Calculated properties

SnVS3Se in No. 156 by DFT (PBE) (remark: doubtful: it includes the strain energy of another functional's geometry) → formation energy -0.32 eV per atom
Pt2GeSi in P21/m by optB88-vdW (remark: doubtful: it includes the strain energy of another functional's geometry) → formation energy -0.51 eV per atom
Fe3Co2Ni7 in No. 47 by rSCAN (remark: doubtful: it includes the strain energy of another functional's geometry) → formation energy -0.11 eV per atom
PdPt5 in No. 187 by LAK (remark: doubtful: it includes the strain energy of another functional's geometry) → formation energy 0.04 eV per atom
Au3Sb in P-6m2 by PET-OMat-S (machine-learned potential) → formation energy 0.12 eV per atom
WReS2Te2 in No. 187 by rev-vdW-DF2 → formation energy -0.18 eV per atom
CaPbZr2O6 in No. 25 by TPSS (remark: doubtful: it includes the strain energy of another functional's geometry) → formation energy -2.89 eV per atom
zirconium oxysulfide in No. 216 by DFT (PBE) → formation energy -1.84 eV per atom
In2AuSb3 in No. 44 by PBE+D3 (remark: doubtful: it includes the strain energy of another functional's geometry) → formation energy 0.03 eV per atom
FeNiSi4 in No. 123 by DFT (PBEsol) → formation energy -0.48 eV per atom
GeSb2S4 in No. 119 by AM05 → formation energy -0.13 eV per atom
HfSSe in No. 156 by rSCAN (remark: doubtful: it includes the strain energy of another functional's geometry) → formation energy -1.69 eV per atom
ZrZn2In in No. 123 by MACE-MPA-0 (machine-learned potential) → formation energy -0.30 eV per atom
GdBi2O4Br in No. 123 by MACE-MPA-0 (machine-learned potential) → formation energy -2.14 eV per atom
α-zinc diphosphide by PET-OMat-S (machine-learned potential) → formation energy -0.25 eV per atom; vs observed: formation enthalpy -101.7 kJ/mol, or -0.3513 eV/atom (tetragonal, 298 K)
SnZr2WS8 in No. 156 by DFT (LDA) → formation energy -1.19 eV per atom
MgGeNP in No. 156 by MACE-MPA-0 (machine-learned potential) → formation energy -0.46 eV per atom
Mo2O3S3 in No. 12 by DFT (PBEsol) → formation energy -0.99 eV per atom
BiSc2GaN4 in C2/m by DFT (PBEsol) → formation energy -0.74 eV per atom
ordered Ga0.75Al0.25As in No. 156 by PET-MAD-S 1.6 (machine-learned potential) → formation energy -0.47 eV per atom
Sc3AlO6 in No. 8 by MACE-MPA-0+D3(BJ) (machine-learned potential) → formation energy -3.53 eV per atom
Hf4TiCN4 in R3m by MACE-MPA-0 (machine-learned potential) → formation energy -1.66 eV per atom
LaPd2Si in No. 166 by DFT (PBE) → formation energy -0.79 eV per atom
ordered Cd0.5Zn0.5Te in No. 156 by optB88-vdW (remark: doubtful: it includes the strain energy of another functional's geometry) → formation energy -0.51 eV per atom
ordered GaP0.5As0.5 in No. 8 by PET-OMAD-S (machine-learned potential) → formation energy -0.35 eV per atom
CoAu6Si in No. 123 by SevenNet-0 (machine-learned potential) (remark: doubtful: it relaxed to a cell whose proportions differ from the given one's by over 8%) → formation energy 0.19 eV per atom
B2NP in No. 44 by rVV10 → formation energy -0.09 eV per atom
BaPbTi2O6 in No. 107 by DFT (PBE) → formation energy -2.72 eV per atom
Mo2Nb2CN3 in No. 156 by DFT (PBE) → formation energy -0.63 eV per atom
In3GaP4 in R3m by DFT (PBE) → formation energy -0.25 eV per atom
Tl2Te5 in No. 87 by DFT (PBEsol) → formation energy -0.01 eV per atom
TeTiO4 in No. 65 by SevenNet-l3i5 (machine-learned potential) → formation energy -1.88 eV per atom